Calculated properties

r²SCAN+rVV10 predicts that the band of the twist of SiH2 bonded to Cl and Si (one mode per cell) at the reacting site after the step SiH2Cl2(g) → SiH2Cl* + Cl* (at the two atoms of one dimer (bare Si and bare Si)) on Si(001)-(2×1) slab with the remaining surface sites passivated by hydrogen (slab model with a cell area of 2.4 nm²) (remark: not checked against measurements; this method's intensities are noisy on Si and Ge, and weak ones by twofold or more; the product may have lower forms) has an IR intensity per cell with the field normal to the surface of 0.0 km/mol.

LAK gives Cl replacing O in the TiN(001)/m-HfO₂(010)/TiN(001) stack with 7.5 additional O per square nanometre (in m-HfO₂, 9.6 Å from the outermost atomic plane of the electrode at interface 1, coordinated by 3 Hf, 9.4×10¹³ cm⁻²) (remark: one site in one model; not checked against measurements) a formation energy at the metal gate Fermi level, chemical potentials from Cl₂ and O₂ molecules of 4.97 eV.

ωB97M-V/SMD//B3LYP-D4 with no outer waters predicts that [Te(C₆H₅O₇)(OH)₄]⁻(aq) (octahedral, singlet, ligand bound by 1 alcohol O and 1 carboxyl O, protonated at carboxyl O; ligand, in any protonation state: citrate) has an intrinsic atomic orbital partial charge on tellurium of 2.81 e, an intrinsic atomic orbital charge on the citrate ligand of -1.94 e, an average intrinsic atomic orbital (IAO) charge per OH ligand of -0.47 e and a most positive IAO partial charge among the hydrogen atoms of 0.422 e.

LAK with a full core hole on r²SCAN geometries gives an O atom (neighbours Ga at 1.85 Å (which has 4 O), Zn at 2.10 Å (4 O), Zn at 2.14 Å (5 O), In at 2.22 Å (4 O); 2.32 Å from the defect) at an O vacancy (charge 0; the missing O was bonded to 2 In, 1 Ga and 1 Zn; nearest metals In at 2.0 Å, In at 2.1 Å, Ga at 2.4 Å, Zn at 2.4 Å and In at 3.2 Å) in amorphous InGaZnO₄ (remark: such values missed their lab check; a learned potential made the glass) an O K-edge absorption onset shift relative to the same atom without the defect of -0.22 eV and an E_centroid(with defect) − E_centroid(without defect) for the same atom's O K-edge absorption of -0.48 eV.

collision theory for hard spheres 5 Å across predicts that the gas-phase insertion Co(tmeda)Cl2 + SiH2 → Co(SiH2Cl)(tmeda)Cl (tmeda: tetramethylethylenediamine) (remark: not checked against measurements; no saddle was found, and the real rate may be far lower; may be far slower at low pressure) has a common logarithm of an upper bound on the second-order rate coefficient in cm³ molecule⁻¹ s⁻¹ at 100 °C in the infinite-pressure limit of -9.4, a common logarithm of an upper bound on the second-order rate coefficient in cm³ molecule⁻¹ s⁻¹ at 200 °C in the infinite-pressure limit of -9.3, a common logarithm of an upper bound on the second-order rate coefficient in cm³ molecule⁻¹ s⁻¹ at 300 °C in the infinite-pressure limit of -9.3 and a common logarithm of an upper bound on the second-order rate coefficient in cm³ molecule⁻¹ s⁻¹ at 400 °C in the infinite-pressure limit of -9.2.

harmonic transition-state theory on RPBE//rev-vdW-DF2 gives the reaction Ta((CH3)3CN)(N(CH3)2)3(NH)* → Ta((CH3)3CN)(N(CH3)2)3* + NH* on N-terminated ε-TaN(10-11) (remark: the saddle has no imaginary mode on a rigid slab; the barrier may be too low, as DFT didn't follow the whole path) a log10 of the rate constant of the forward reaction in s⁻¹ at 200 °C of 8.8, a log10 of the rate constant of the forward reaction in s⁻¹ at 300 °C of 9.3, a log10 of the rate constant of the forward reaction in s⁻¹ at 400 °C of 9.7 and a log10(k_rev/s⁻¹) at 300 °C, per site at unit coverages of 3.8.

DFT-PBEsol gives Sc-doped polar orthorhombic ZrO₂ (Pca2₁) with Sc on 6.25% of cation sites and charge-compensating vacancies on 1.56% of O sites ((111) film, in-plane biaxial strain -3%, a single quasi-random Zr₃₀Sc₂O₆₃ configuration, best (lowest) unconstrained path found for reversing P in 32 f.u.) (remark: not checked against measurements; the path passes a structure below both polar states) an energy barrier for polarization reversal of 6.0 meV per formula unit.

PBE0-D3(BJ)//ωB97X-D3(BJ) predicts that the vapor-phase oxidative addition (OA) step RhCl(CO) + H₂ → RhH₂Cl(CO) (remark: the same calculation in ωB97M-V missed its lab check on activation energies; spin-contaminated) has an enthalpic barrier at 298 K from infinitely separated reactants along the singlet reaction path of 20.9 kJ/mol.

ωB97M-V//r²SCAN+rVV10 predicts that the reaction OH* + H2 → H* + H2O on amorphous WO3 with 4.1 OH per nm² (a model of tungsten's native oxide) (1.46 nm² cell) (remark: r2SCAN+rVV10 missed its lab check on barriers; from a constrained structure, not a true saddle; one patch of a glass that a learned potential made) has an E_a from the adsorbed state of 1.85 eV and a transition-state energy relative to the separated reactants of 1.75 eV.

hybrid DFT (HSE06) gives substitutional W on an Hf site near the amorphous HfO₂/amorphous InGa₃Zn₂O₈ interface (6-coordinated site (all O) in amorphous HfO₂, 0.6 Å away from interface 2) (remark: one site in one model) a net spin magnetic moment in charge state +2 of 0.00 μ_B, a d(W–O), shortest bond of the W atom, q = +2 of 1.815 Å and a net atomic charge on the W atom from IAO population analysis, charge state +2 of 2.04 e.

HSE06 band edges on the r²SCAN+rVV10 line-up predicts that a short-circuited Pt(001)/PbTiO₃(001)/Pt(001) capacitor with a tetragonal P4mm film (17 cation planes thick, ending in TiO2, fcc Pt strained to fit the film, abrupt single-domain model, with Hf in place of all the outermost cations at its top interface, polarized toward the top interface) (remark: this method missed its lab check) has a conduction-band offset from the electrode Fermi level (P away from the interface) of 1.58 eV, an electron barrier height for polarization directed toward the interface of 2.19 eV, a p-type Schottky barrier with polarisation pointing away from the interface of 1.40 eV and a p-type SBH (polarization into the interface) of 0.79 eV.

DFT-PBEsol predicts that Ni on Si's site in NiSi2 (Fm-3m) (remark: not checked against measurements) has a formation energy change ΔE_form for a -1.5% hydrostatic change in cell volume of -115 meV, a formation energy change ΔE_form for a +1.5% hydrostatic change in cell volume of 110 meV, an E_f(ε) − E_f(0) for biaxial strain ε = -2% in the (001) plane of -45 meV, an E_f(ε) − E_f(0) for biaxial strain ε = +2% in the (001) plane of 148 meV, a change in defect formation energy at -1% strain under uniaxial stress along [100] of -5 meV and a change in defect formation energy at +1% strain under uniaxial stress along [100] of 19 meV.

ωB97M-V//ωB97X-D3(BJ) gives the gas-phase dissociation P(CF3)⁺ (rearranged) → P⁺ + CF3 (remark: not checked against measurements) an energy of dissociation at 0 K of 5.01 eV.

r²SCAN+rVV10 gives an orthorhombic (Pca2_1) Hf₀.₅Zr₀.₅O₂(001) ferroelectric capacitor with Ti-terminated TiN(111) electrodes at zero bias (8 cation planes thick, ordered alloy, at -2% biaxial strain, rock-salt TiN strained to fit the film, abrupt single-domain model, polarization counted from cubic fluorite) (remark: not checked against measurements) an internal electric field along the film normal (positive along the polarization) of -2.4 MV/cm.

rev-vdW-DF2 predicts that the reaction MoCp(CO)2(NO)* → Mo(cyclo[CCHCHCHCH])(CO)2(NO)* + H* on Mo(110) precovered with 1.7 (Cp) per nm² (periodic surface cell of 1.75 square nanometres) (remark: the barrier may be too high, as the path starts above the reactants' lowest state) has a transition-state C–H bond length for the bond being broken of 1.57 Å, a rigid-slab imaginary frequency at the first-order saddle point, given as a positive number of 856 cm⁻¹, a net Bader charge on the adsorbate in the activated complex of -3.20 e and a ΔZPE‡ (forward) of -0.17 eV.

optB88-vdW//rev-vdW-DF2 gives the reaction CCC* → C2* + C* on Al/Ni-terminated NiAl(110) (remark: not checked against measurements) a reaction energy with each species adsorbed separately of -0.40 eV.

LAK on r²SCAN geometries gives an O atom (bonded to 1 In, 1 Ga and 1 Zn; 2.98 Å from the defect) at an O vacancy holding one H (charge +1; as H on metal; the missing O was bonded to 3 Ga; nearest metals Ga at 1.7 Å, Ga at 1.9 Å, Ga at 2.0 Å, Zn at 3.5 Å and Zn at 3.5 Å) in amorphous indium gallium zinc oxide with an atomic ratio of In:Ga:Zn = 1:3:2 (remark: such values missed their lab check; a learned potential made the glass) a ¹⁷O C_Q of 4.53 MHz.

r²SCAN+rVV10//rev-vdW-DF2 gives bulk solid Ru(C₅H₅)(CO)₂I (molecular crystal, P21/c, Z = 4 (primitive cell), ordered model of the disordered structure) (remark: the same calculation in rev-vdW-DF2 missed its lab check on differences between like compounds; melting and decomposition are ignored) a common logarithm of the equilibrium vapor pressure in Pa at 25 °C of -2.3, a common logarithm of the equilibrium vapor pressure in Pa at 50 °C of -0.9, a common logarithm of the equilibrium vapor pressure in Pa at 100 °C of 1.3, a common logarithm of the equilibrium vapor pressure in Pa at 150 °C of 3.0 and a temperature for a sublimation pressure of 1 Torr of 397 K.

DFT (r2SCAN) gives an In atom (neighbours O at 2.12, 2.13, 2.21, 2.25, 2.25 and 2.35 Å; nearest metal Zn at 2.87 Å; 4.93 Å from the defect) at an O vacancy (charge +1; the missing O was bonded to 1 In, 1 Ga and 1 Zn; nearest metals Ga at 1.8 Å, In at 2.3 Å, Zn at 2.6 Å, Ga at 3.4 Å and Zn at 3.5 Å) in amorphous In-Ga-Zn oxide (In:Ga:Zn = 2:1:1) (remark: not checked against measurements; a learned potential made the glass; it may ionize in a larger cell; this method's Ga and In couplings were 30 to 70% too small in two measured radicals; the isotropic part lacks core polarization; this form is never the stable one in HSE06) an isotropic hyperfine constant A_iso of ¹¹⁵In of 128 MHz, a principal value of A(¹¹⁵In) with the smallest magnitude of 125 MHz, a principal hyperfine parameter A_ii of ¹¹⁵In (second largest in magnitude) of 125 MHz and a ¹¹⁵In A-tensor principal value (largest by absolute value) of 134 MHz.

a collision-limit estimate on ωB97M(2)//PBE0-D3(BJ) gives the gas-phase reaction WO2(NH2)2 → WO2(NH2) + NH2 (remark: not checked against measurements) an upper-limit estimate of log10(k_∞ / s⁻¹) at T = 200 °C of -27.3, an upper-limit estimate of log10(k_∞ / s⁻¹) at T = 300 °C of -19.4 and an upper-limit estimate of log10(k_∞ / s⁻¹) at T = 400 °C of -13.8.

RPBE on rescaled r²SCAN geometries gives F bound to the Ru vacancy in ruthenium aluminide (Pm3̄m) (remark: not checked against measurements) a log10 of the vacancy concentration per host atom required to trap 50% of the F at 100 °C of -40.6, a log10 of the vacancy concentration per host atom required to trap 50% of the F at 400 °C of -22.9 and a log10 of the vacancy concentration per host atom required to trap 50% of the F at 800 °C of -14.7.

DFT (r2SCAN) gives InGaZnO4 (R3m) with Ti on 11.1% of the Zn sites (1.4×10²¹ cm⁻³) (crystal with Ga and Zn in separate layers, periodic array of neutral dopants, at the undoped r2SCAN lattice) (remark: not checked against measurements) a mean stress-free linear lattice strain of 0.308 %, a relative change in lattice parameter c on relaxing the cell of 0.266 %, a lattice strain ε_⊥c for an unconstrained cell of 0.329 %, a linear lattice dilation per unit dopant density of 2.26 Å^3 and a theoretical energy gap change attributable purely to doping-induced lattice strain of -0.035 eV.

DFT (r2SCAN) predicts that fcc Cu Σ7 (321)[1̄11] symmetrical tilt boundary containing Mn (1 solute atom per 0.96 nm²) (remark: only its sign was checked against measurements) has a Rice-Wang strengthening energy per solute atom (positive = strengthening, negative = embrittling), solute left at its as-cleaved site of 0.21 eV and a ΔW_sep (solute at its as-cleaved surface site) of 0.04 J m-2.

r²SCAN-D4//ωB97X-D3(BJ) predicts that the gas-phase dissociative electron attachment e⁻ + SiH3(NMe2) → SiH3⁻ + NMe2 (remark: not checked against measurements) has a thermodynamic energy threshold E_thr at 0 K of 2.17 eV.